DFT results

single Sc atom on S-deficient freestanding monolayer 1T-HfS2, with a closest pair of S atoms removed from the top and bottom surfaces
functional: rev-vdW-DF2 on r²SCAN+rVV10 geometries
remark: not checked against measurements
penetration barrier through the sheet from the landing site: 1.58 eV

single V atom on unsupported 1H-phase WSe2 monolayer with a pore left by removing one W and its full shell of six Se
functional: r²SCAN+rVV10
remark: not checked against measurements; the empty opening is metastable; leaving the opening costs more
penetration barrier through the sheet from the landing site: 0.98 eV

single Sc atom on freestanding 1H-MoSe2 monolayer with two adjacent Se column vacancies (four Se atoms missing)
functional: HSE06+rVV10 on r²SCAN+rVV10 geometries
remark: not checked against measurements; a trap on the path costs more to leave; assumes that the spin changes freely; leaving the opening costs more
penetration barrier through the sheet from the landing site: 0.66 eV

single Cs atom on Se-deficient freestanding monolayer 1T-PtSe2, with a closest pair of Se atoms removed from the top and bottom surfaces
functional: r²SCAN+rVV10
remark: not checked against measurements
penetration barrier through the sheet from the landing site: 3.58 eV

single Cl atom on free-standing single-layer 1H-WS2 with a monovacancy in the upper S plane
functional: rev-vdW-DF2 on r²SCAN+rVV10 geometries
remark: r2SCAN+rVV10 missed the one such barrier measured; bonds of the sheet break open; the atom probably desorbs more easily than it passes; partly strain, at r2SCAN+rVV10's lattice constant
top-to-bottom penetration barrier from the landing site: 7.42 eV
barrier to pass through the sheet from where it lands, from below: 5.60 eV

one Cl guest atom on suspended monolayer graphene with a V_2 vacancy in which the 4 rim carbons are replaced by N
functional: RPBE-D3(0) on r²SCAN+rVV10 geometries
remark: r2SCAN+rVV10 missed the one such barrier measured; a lower site may be missing; the atom probably desorbs more easily than it passes; partly strain, at r2SCAN+rVV10's lattice constant
penetration barrier through the sheet from the landing site: 3.15 eV

single Ca atom on free-standing monolayer 1H-MoSe2 with a V_MoSe3 vacancy complex (one Mo and three neighbouring Se, cut from the upper face)
functional: rev-vdW-DF2 on r²SCAN+rVV10 geometries
remark: not checked against measurements; the saddle is unconfirmed; leaving the opening costs more
activation energy for passing through the sheet from above, starting from the landing site: 1.04 eV
penetration barrier from below, relative to the landing site: 0.60 eV

single Zr atom on freestanding 1T-TiS2 monolayer with one S vacancy in the top S layer
functional: rev-vdW-DF2 on r²SCAN+rVV10 geometries
remark: not checked against measurements; the atom pulls one of the sheet's from its place; a trap on the path costs more to leave; from below, a trap on the path costs more to leave; assumes that the spin changes freely
activation energy for passing through the sheet from above, starting from the landing site: 0.68 eV
penetration barrier from below, relative to the landing site: 0.73 eV

one Ca atom on free-standing monolayer InSe with one Se vacancy in the upper face
functional: HSE06+rVV10 on r²SCAN+rVV10 geometries
remark: not checked against measurements; from below, a trap on the path costs more to leave; leaving the opening costs more
activation energy for passing through the sheet from above, starting from the landing site: 1.24 eV
penetration barrier from below, relative to the landing site: 1.55 eV

free-standing monolayer 1H-MoS2 with three empty S columns encircling one ring and one adsorbed Ca atom
functional: r²SCAN+rVV10
remark: not checked against measurements
penetration barrier through the sheet from the landing site: 2.96 eV

single zirconium atom on free-standing graphene with a V2(555-777) defect
functional: rev-vdW-DF2 on r²SCAN+rVV10 geometries
remark: not checked against measurements; a trap on the path costs more to leave; assumes that the spin changes freely
penetration barrier through the sheet from the landing site: 3.98 eV

single Cs atom on unsupported 1H-phase WS2 monolayer with a pore left by removing one W and its full shell of six S
functional: rev-vdW-DF2 on r²SCAN+rVV10 geometries
remark: not checked against measurements; the empty opening is metastable; leaving the opening costs more
penetration barrier through the sheet from the landing site: 1.67 eV

one Br atom on free-standing graphene with a Stone-Wales defect
functional: r²SCAN+rVV10
remark: r2SCAN+rVV10 missed the one such barrier measured; bonds of the sheet break open; the atom probably desorbs more easily than it passes
penetration barrier through the sheet from the landing site: 7.45 eV

one Cd atom on free-standing pristine monolayer GaS
functional: rev-vdW-DF2 on r²SCAN+rVV10 geometries
remark: not checked against measurements
penetration barrier through the sheet from the landing site: 3.16 eV

one Cr atom on free-standing monolayer 1H-MoS2 with one S vacancy in the upper face, at 4% biaxial tension
functional: HSE06+rVV10 on r²SCAN+rVV10 geometries
remark: not checked against measurements; the top is a crossing of two electronic states; assumes that the spin changes freely
activation energy for passing through the sheet from above, starting from the landing site: 3.20 eV
penetration barrier from below, relative to the landing site: 2.51 eV

one V atom on free-standing monolayer 1H-MoSe2 with a vacancy of one Mo and three of its Se neighbours (cut from the upper face)
functional: rev-vdW-DF2 on r²SCAN+rVV10 geometries
remark: not checked against measurements; leaving the opening costs more
activation energy for passing through the sheet from above, starting from the landing site: 0.76 eV
penetration barrier from below, relative to the landing site: 0.76 eV

one F atom on free-standing graphene with a single C vacancy whose 3 rim atoms are replaced by N
functional: rev-vdW-DF2 on r²SCAN+rVV10 geometries
remark: r2SCAN+rVV10 missed the one such barrier measured; the atom probably desorbs more easily than it passes; partly strain, at r2SCAN+rVV10's lattice constant
penetration barrier through the sheet from the landing site: 3.86 eV
energy barrier for crossing the sheet from the most stable site: 3.86 eV

single Re atom on suspended single-layer GaS with one V_S in the top face
functional: rev-vdW-DF2 on r²SCAN+rVV10 geometries
remark: not checked against measurements; the top is a crossing of two electronic states; a trap on the path costs more to leave; from below, a trap on the path costs more to leave; the highest hop lies on one face, not in the crossing; leaving the opening costs more
activation energy for passing through the sheet from above, starting from the landing site: 3.08 eV
penetration barrier from below, relative to the landing site: 0.23 eV

Sr single atom on a free-standing 1H-MoTe2 monolayer with a single O-for-Te substitution in the top Te layer
functional: r²SCAN+rVV10
remark: not checked against measurements
activation energy for passing through the sheet from above, starting from the landing site: 3.72 eV
penetration barrier from below, relative to the landing site: 2.11 eV

one Cu atom on suspended single-layer 1H-WSe2 containing one W vacancy
functional: HSE06+rVV10 on r²SCAN+rVV10 geometries
remark: not checked against measurements; assumes that the spin changes freely; leaving the opening costs more
activation energy for passing through the sheet from above, starting from the landing site: 0.04 eV
penetration barrier from below, relative to the landing site: 0.04 eV